First-principles data

| crystal | theory | ground-state spin multiplicity |
|---|---|---|
| gaseous Al(OH)2 | ωB97M-V//PBE0-D3(BJ) | 2 |